O vacancy close to the interface of a HfO$_2$/SiO$_2$ gate stack on Si$_{0.75}$Ge$_{0.25}$(001) biaxially strained to match Si, 2.6 Å into the amorphous SiO2 from interface 1, the upper (001) face of Si0.75Ge0.25 against SiO2, total charge 0, reaction: among the atoms of Si-Si + HF, a step that breaks F-H and forms Hf-O, O-Hf, Si-H and Si-F; DFT-HSE06 (remark: one path at one site in one model; a more direct path may be much lower; not checked against measurements); energy of the transition state relative to the final state: 4.57 eV
a-SiO$_2$ surface, OH coverage 4.1 nm⁻², etch step (*O)2Si(OH)2 + HF(g) + NH3(g) → (*O)SiF(OH)2 + *OH + NH3(g) (HF breaking the Si-O back bond, with NH3 as the proton's relay), starting geometry around one Si atom: Si-O bonds of 1.60, 1.63, 1.64 and 1.64 Å, in a cell of 1.45 nm²; r2SCAN+rVV10 (remark: this method missed its lab check on barriers; a higher saddle may lie on the way; one patch of a glass that a learned potential made; one site of one small amorphous model; the saddle covers only a later part of the step; the saddle covers only part of the step; the surface is metastable, as it has a lower form); backward barrier from the adsorbed product state: 0.08 eV
bare InAs(111)B surface in its (2×2) phase, reaction Ga(C2H5)3(g) → Ga(C2H5)2* + C2H5* (dissociative adsorption) at two atoms of one trimer (bare As and bare As), 1.92 nm² slab cell; rev-vdW-DF2//r2SCAN+rVV10 (remark: r2SCAN+rVV10 missed its lab check on barriers; other bonds change too); ΔE‡_rev: 0.66 eV
a Ge dangling bond (backed by three Ge) near the interface of HfO2 on Ge(001), 0.6 Å into the Ge from interface 1, the upper (001) face of Ge against HfO2, total charge 0, reaction: Ge• + HCl → Ge-Cl + H; RPBE (remark: one path at one site in one model; the released atom ends up bonded, not free; an end point may not be fully relaxed; more than one step, with one saddle converged; not checked against measurements); energy of the transition state relative to the final state: 0.42 eV
interfacial Si dangling bond with two Si and one Ge neighbours at SiO$_2$ on Si$_{0.75}$Ge$_{0.25}$(110) coherently strained to Si, 0.8 Å into the Si0.75Ge0.25 from interface 2, total charge 0, reaction: Si-H → bare Si + H in a nearby bond; DFT-r2SCAN (remark: one path at one site in one model; the climb out of an intermediate well exceeds this barrier; more than one step, with one saddle converged; the products have a lower arrangement; the same calculation in HSE06 missed its lab check); energy of the transition state relative to the final state: 0.60 eV
a Si dangling bond (backed by two Si and one O) near the interface of Al2O3 on Si(001), 0.6 Å into the Si from interface 1, the upper (001) face of Si against Al2O3, total charge 0, reaction: Si-H → bare Si + H on a nearby anion; DFT-r2SCAN (remark: one path at one site in one model; the products have a lower arrangement; the same calculation in HSE06 missed its lab check); energy of the transition state relative to the final state: 0.17 eV; reaction energy: 1.75 eV
adsorbate-free GaP(110), reaction Zn (adatom) + Ga (top layer) → Zn (top layer) + Ga (adatom) (an adatom's exchange into the top layer), 1.25 nm² slab cell; ωB97M-V//r2SCAN+rVV10 (remark: not checked against measurements); ΔE‡_rev: 1.35 eV
near-interface dangling-bond defect on a C atom bonded to three Si atoms, in SiO$_2$ on the polar (0001)/(000-1) surfaces of 4H-SiC, 0.8 Å into the 4H-SiC from interface 2, the C face, (000-1), of 4H-SiC against SiO2, total charge 0, reaction: C-H → bare C + H on a nearby anion; DFT-r2SCAN (remark: one path at one site in one model; the products have a lower arrangement; the same calculation in HSE06 missed its lab check); energy of the transition state relative to the final state: 0.17 eV; reaction energy: 2.46 eV
adsorbate-free Si(100)-p(2×2), buckled dimers, etch step (*Si)2(*SiI)SiI → the surface without it + SiI2(g) (SiI2 leaving, with its neighbour's I; once the site has reacted with 1 I2), lateral cell area of 1.18 nm²; rev-vdW-DF2//r2SCAN+rVV10 (remark: r2SCAN+rVV10 missed its lab check on barriers; for the first to leave a perfect terrace; it's only for a move to another site; the saddle may be that of another motion); reverse activation barrier relative to an intermediate: 0.56 eV
hydroxylated anatase TiO2(001), with 4.7 terminal OH per nm², reaction O-H* + O-Ti(NMe2)3* → (O)2Ti(NMe2)2* + HNMe2 (later ligand exchange; following O-H* + Ti(NMe2)4 → O-Ti(NMe2)3* + HNMe2; the grafted Ti is bonded to one O of the surface), 1.28 nm² cell; HSE06-D3(BJ)//r2SCAN+rVV10 (remark: r2SCAN+rVV10 missed its lab check on barriers; may be largely strain; the forward barrier counts from a state in which a bond has already changed; the starting surface has a lower form); reverse barrier (largest rise from a minimum to a saddle): 0.29 eV
m-HfO$_2$($\bar{1}$11) fluorinated to 18.3 F per nm², ligand transfer F* + HBr → Br* + HF, which hands Br to a top Hf atom (originally bonded to 5 F and 3 O), lateral cell area of 1.31 nm²; RPBE//r2SCAN+rVV10 (remark: r2SCAN+rVV10 missed its lab check on barriers; a higher saddle may lie on the way; a lower path may exist; a surface atom is also pulled from its site; other bonds change too; the saddle covers only part of the step; the starting site has a lower form; the surface is metastable, as it has a lower form); backward barrier from the adsorbed product state: 0.44 eV
MgO(111) hydroxylated to 13.1 bridging OH per nm², reaction OH* + CF3COOH → O2CCF3* + H2O (surface group's replacement), 0.91 nm² slab cell; r2SCAN+rVV10 (remark: not checked against measurements; a barrierless path may exist; a higher saddle may lie on the way; a lower path may exist; the saddle covers only a later part of the step; the saddle covers only part of the step; the saddle may be that of another motion); E$_a$,rev (from an intermediate): 1.12 eV